Simulation summary

| Compound | Space group | Case | Theory | Remark | Result |
|---|---|---|---|---|---|
| Mg$_{4}$RbP$_{2}$As | P4/mmm, tetragonal | +2.4% uniaxial strain along [100] | PBEsol | - | strain energy 3.528 meV/atom; uniaxial normal stress (compression negative) 1.917 GPa |
| ZnRb$_{2}$Br$_{4}$ | I4/mmm, tetragonal | - | r2SCAN | - | frequency of the lowest Γ-point optical mode (negative values denote imaginary frequencies) 32.34 1/cm |
| AlB$_{2}$P$_{2}$As | Imm2, orthorhombic | at 2.5 GPa | r2SCAN | - | frequency of the lowest Γ-point optical mode (negative values denote imaginary frequencies) 123.9 1/cm |
| Ba4Sr2Te3S3 | Cm | - | r2SCAN | - | m$_{h}$* (harmonic average over directions) 0.500 m0; formation energy referenced to the P$\bar{3}$m1 phases of Ba$_{2}$SrS$_{3}$ and Ba$_{2}$SrTe$_{3}$ 61.68 meV/atom |
| Fe$_{5}$ZrO$_{3}$ | P31m, trigonal | - | PBEsol | without LO-TO splitting | highest-frequency Γ mode without LO–TO splitting 560 1/cm |
| LuMgNO | P4/mmm, tetragonal | - | PET-OMAD-S (machine-learned potential) | - | polycrystalline shear modulus in the Voigt-Reuss-Hill approximation 148.2 GPa; Hill-averaged Young's modulus 352.0 GPa; elastic stiffness constant C$_{11}$ 407.3 GPa; elastic stiffness constant C$_{12}$ 59.49 GPa; elastic stiffness constant C$_{13}$ 105.8 GPa; elastic stiffness constant C$_{33}$ 333.1 GPa |
| AlSrNaH$_{6}$ | F$\bar{4}$3m, cubic | +4.5% shear strain between [001] and [110] | r²SCAN+D4 | - | strain energy 1.922 meV/atom; shear stress 1.234 GPa |
| Ta$_{2}$CaO$_{6}$ | C2/m, monoclinic | - | HSE06 | - | electron band mass 1.17 m0 |
| Ta4SbC2As | P-6m2 | - | LDA | - | volume per atom 14.5 A^3/atom |
| BaSrZn2O4 | Pmn21 | - | SevenNet-0+D3(BJ) (machine-learned potential) | - | volume per atom 14.9 A^3/atom |
| ZnBaO$_{2}$ | P3$_{1}$21, trigonal | -3% uniaxial strain along [1-100], other dimensions held | r2SCAN | without LO-TO splitting | highest-frequency Γ mode without LO–TO splitting 661 1/cm |
| Ru$_{4}$ZrSi$_{3}$ | P4/mmm, tetragonal | - | r2SCAN | - | D$_{calc}$ 8.907 g/cc; mean nearest-neighbour (NN) spacing 2.566 Å; a 4.215 Å; c-axis length 6.083 Å; average of the 8 shortest interatomic distances from the Si site 2.578 Å |